Computed values

* aqueous Si–Si hydrolysis of the silicon model cluster SiH₂F–SiH₃, extra explicit H2O: 3, medium: pure water, mechanism: associative: B3LYP-D4/C-PCM (remark: this method missed its lab check; the vibrations don't confirm a saddle) Gibbs energy rise at 25 °C (between the two points that set ωB97M-V's barrier) 106.2 kJ/mol
* aqueous cleavage of the Si-Si bond of Si(OSiH3)(SiH3)2-SiH3 (a cluster model of silicon under its native oxide) by HF, microsolvated by 3 extra waters, 1 mol/L etchant, associative route: B3LYP-D4/C-PCM (remark: this method missed its lab check) Gibbs energy rise at 25 °C (between the two points that set ωB97M-V's barrier) 117.5 kJ/mol
* Ge–H bond oxidation in GeH(GeH₃)(OH)-H (Ge cluster model) by aqueous HO₂⁻, 3 additional explicit water molecules, 1 M etchant, stepwise oxidation: B3LYP-D4/C-PCM (remark: this method missed its lab check; ωB97M-V's barriers for Ge and SiGe are far above those from measured etch rates) Gibbs energy rise at 25 °C (between the two points that set ωB97M-V's barrier) 100.6 kJ/mol
* the aqueous cleavage of the Si-O bond of Si(OSiH3)2(NH2)-OSiH3 (a cluster model of silicon oxynitride) by acid hydrolysis with H3O⁺, 3 further explicit waters, etchant at 1 mol/L, associative path: B3LYP-D4/C-PCM (remark: this method missed its lab check) Gibbs energy rise at 25 °C (between the two points that set ωB97M-V's barrier) 33.3 kJ/mol
* Ga-As bond-breaking step in wet etching of GaAs (modeled by the Ga(OH)₂(H₂O)-AsH₂ cluster) by liquid water, no further explicit waters, etchant at 1 mol/L, hydrolysis: B3LYP-D4/C-PCM (remark: this method missed its lab check; the metal has fewer neighbors than in many solids, so may react far more easily than its film; the metal may hold too few waters; ωB97M-V's barriers on metals are below measured ones) Gibbs energy rise at 25 °C (between the two points that set ωB97M-V's barrier) 85.6 kJ/mol
* aqueous cleavage of the In-O bond of In(OH)2(H2O)-OGa(OH)2(H2O) (a cluster model of an oxide of In, Ga, Zn or Sn, such as IGZO or ITO) by HF with H3O⁺, 3 additional explicit water molecules, 1 M preassociated etchant, incoming ligand binds to the metal first: B3LYP-D4/C-PCM (remark: this method missed its lab check; the metal has fewer neighbors than in many solids, so may react far more easily than its film; the metal may hold too few waters; ωB97M-V's barriers on metals are below measured ones; forms with a further bridge, which can be much lower, were left out) Gibbs energy rise at 25 °C (between the two points that set ωB97M-V's barrier) 49.4 kJ/mol
* cleavage of the Si–Ge bond by H₃PO₄ in water for the SiH₂(GeH₃)-GeH₃ cluster model of SiGe, 3 additional explicit water molecules, 1 M etchant, direct pathway without adduct formation: B3LYP-D4/C-PCM (remark: this method missed its lab check; ωB97M-V's barriers for Ge and SiGe are far above those from measured etch rates) Gibbs energy rise at 25 °C (between the two points that set ωB97M-V's barrier) 124.6 kJ/mol
* Ga-As bond oxidation in an aqueous medium with HO₂⁻ as the oxidant (GaAs represented by a Ga(OH)₂(H₂O)-AsH₂ cluster), 3 additional explicit water molecules, 1 M etchant, stepwise oxidation: B3LYP-D4/C-PCM (remark: this method missed its lab check; leaves out a competing branch in which the oxidant splits; B3LYP-D4 and ωB97M-V disagree, so the saddle may be misplaced; the metal has fewer neighbors than in many solids, so may react far more easily than its film; the metal may hold too few waters; ωB97M-V's barriers on metals are below measured ones) Gibbs energy rise at 25 °C (between the two points that set ωB97M-V's barrier) 70.6 kJ/mol
* aqueous cleavage of the Si-Si bond of SiH2(OH)-SiH2BH3⁻ (a cluster model of boron-doped silicon) by water, microsolvated by 3 additional waters, in pure water, direct adduct-free channel: B3LYP-D4/C-PCM (remark: this method missed its lab check) Gibbs energy rise at 25 °C (between the two points that set ωB97M-V's barrier) 187.6 kJ/mol
* the aqueous cleavage of the Hf-O bond of Hf(OH)3-OHf(OH)3 (a cluster model of HfO2) by acid hydrolysis with H3O⁺, 3 further explicit waters, etchant at 1 mol/L, hydrolysis: B3LYP-D4/C-PCM (remark: this method missed its lab check; the metal has fewer neighbors than in many solids, so may react far more easily than its film; the metal may hold too few waters; ωB97M-V's barriers on metals are below measured ones; forms with a further bridge, which can be much lower, were left out) Gibbs energy rise at 25 °C (between the two points that set ωB97M-V's barrier) 55.7 kJ/mol
* SiF₃-NHSiH₃ + HCl reaction in water (Si–N bond breaking, silicon nitride cluster model), associative route in 1 M pre-associated etchant with 3 extra explicit solvent waters: B3LYP-D4/C-PCM (remark: this method missed its lab check; ωB97M-V's Si-N barriers are far below those from measured etch rates) Gibbs energy rise at 25 °C (between the two points that set ωB97M-V's barrier) 63.7 kJ/mol
* Si-Ge bond-breaking step in wet etching of SiGe (modeled by the Si(OH)₃-GeH₃ cluster) by liquid water, extra explicit H2O: 3, medium: pure water, mechanism: associative: B3LYP-D4/C-PCM (remark: this method missed its lab check; ωB97M-V's barriers for Ge and SiGe are far above those from measured etch rates) Gibbs energy rise at 25 °C (between the two points that set ωB97M-V's barrier) 87.2 kJ/mol